DFT results

low-density amorphous InGaZnO₄ (4.75 g/cm³), O atom (bonded to 1 In, 1 Ga and 1 Zn; 3.09 Å from the defect) at interstitial H (charge -1; as H on metal; nearest metals Ga at 1.6 Å, In at 2.6 Å, Zn at 2.7 Å, In at 3.4 Å and Ga at 3.6 Å); HSE06 on r2SCAN geometries (remark: such values missed their lab check; a learned potential made the glass; usually not the lowest form at this charge; the sign means little, as η is near 1); ¹⁷O quadrupole coupling C_Q (eQV_zz/h): 5.71 MHz
zinc-blende AsB, Na substituting for B; r2SCAN with HSE06 band edges (remark: not converged with the cell's size; may be too deep; such peaks were too low in GaN); peak emission energy E_em for electron capture at charge +1 (if radiative): 1.19 eV
TiO₂/GeO₂ superlattice (rutile phase, (100) stacking), layer thicknesses of 7 and 1 cation planes, stress-free P2/m structure, axes labeled as in ideal rutile; r2SCAN+rVV10 (remark: not checked against measurements); lattice constant a: 4.569 Å; b-axis length: 4.562 Å; unit cell parameter c: 2.939 Å; formula unit volume V_fu: 30.63 Å^3; max. cell-angle deviation from 90°: 0.1 deg
a-InGaZnO (In:Ga:Zn = 1:2:1), O atom (bonded to 1 In, 1 Ga and 2 Zn; 2.78 Å from the defect) at an O vacancy (charge +2; the missing O was bonded to 3 Ga; nearest metals Ga at 2.0 Å, Ga at 2.1 Å, Ga at 2.2 Å, Zn at 2.7 Å and Zn at 3.1 Å); r2SCAN (remark: not checked against measurements; a learned potential made the glass; without the cell's charged background, about 0.2 eV higher per unit of positive charge; with the core hole its sign may differ); O 1s XPS binding energy shift (initial-state approximation) referenced to the mean of all O sites in the defect-free film: 0.36 eV; ΔE_B(O 1s, initial state) with respect to the same site in the defect-free cell: 0.24 eV
a-Hf₀.₅Zr₀.₅O₂ film on a-SiO₂, interface-1; r2SCAN (remark: one small model of the interface; the same calculation in HSE06 missed its lab check); VBM of a-Hf₀.₅Zr₀.₅O₂ referenced to the VBM of a-SiO₂: 0.68 eV; conduction band minimum of amorphous SiO₂ relative to the conduction band minimum of amorphous Hf₀.₅Zr₀.₅O₂: 1.47 eV
the aqueous cleavage of the Ge-Ge bond of GeH2(GeH3)-GeH3 (a cluster model of germanium) by HF2⁻ with NH4⁺, 3 further explicit waters, etchant at 1 mol/L, its parts already together, direct path with no adduct; PBE0-D3(BJ)/SMD//B3LYP-D4 (remark: this method missed its lab check; the change with temperature is unreliable; ωB97M-V's barriers for Ge and SiGe are far above those from measured etch rates); log₁₀(k_TST/s⁻¹) per bond (80 °C, [preassociated etchant] = 1 M): -11.9
CH3I adsorbed on W(110); detailed balance with unit sticking on optB88-vdW//rev-vdW-DF2 (remark: the same calculation in rev-vdW-DF2 missed its lab check on binding energies); log10 of the desorption rate constant in s⁻¹ at 200 °C: 3.1; log10 of the desorption rate constant in s⁻¹ at 300 °C: 5.2; log10 of the desorption rate constant in s⁻¹ at 400 °C: 6.6
isolated Al atom dissolved in a-SiOC (9% C, no H), q = +2, E_F = E_g/2 above the VBM, average of the lowest-energy sites of all cells; r2SCAN+rVV10 on r2SCAN geometries (remark: not checked against measurements; the glass is a bond-switching model; the glass settled further in some cells); solution energy with bulk aluminum as the reference state: 1.97 eV; incorporation energy relative to an isolated Al atom: -1.77 eV
aqueous conversion of [Zn(H3SiO4)2(H2O)3] (trigonal bipyramidal, singlet, ligand bound by 2 O, protonated at O ×6) to [Zn(H3SiO4)2(H2O)4] (octahedral, singlet, ligand bound by 2 O, protonated at O ×6), balanced by liquid water; ligand, in any protonation state: silicate; r2SCAN-D4/SMD//B3LYP-D4 with no outer waters (remark: not checked against measurements); standard Gibbs free energy change at 25 °C: 4.0 kJ mol⁻¹
NiSi₂ (Fm3̄m, no. 225), isolated 1.71 nm thick (110) slab, 9-atomic-layer-thick film; r2SCAN; relaxed interlayer distance between layers 1 and 2 from the top: 1.896 Å; relaxed interlayer distance between layers 2 and 3 from the top: 1.911 Å; relaxed interlayer distance between layers 3 and 4 from the top: 1.896 Å
Hf₀.₅Zr₀.₅O₂:Al (Pca2₁, 12.5% cation-site substitution, 3.12% of O sites vacant for charge balance), (001)-oriented film at 0% biaxial strain, single Hf₁₄Zr₁₄Al₄O₆₂ special quasirandom structure; r2SCAN+rVV10 (remark: not checked against measurements; a more distorted form of the stress-free polar phase is lower; linear only in small fields); ⟨ε^S⟩, static relative permittivity: 37.1; film k value (static, out-of-plane, fixed strain): 63.1; clamped static relative permittivity along a (long axis): 20.4; constant-strain static dielectric constant, b-axis component: 27.9; static dielectric constant along the polar c axis at fixed strain: 63.1
the transition state for diffusion of O into the Al-terminated θ-CuAl2(001) surface, 1.4 O atoms/nm², between its most stable site on the surface and that up to 2.15 Å deep; rev-vdW-DF2; wavenumber ν̃ of the lower of two localised O modes across the path in a static lattice: 387 cm-1; O vib. freq. (fixed host, higher of 2 modes ⊥ to path): 491 cm-1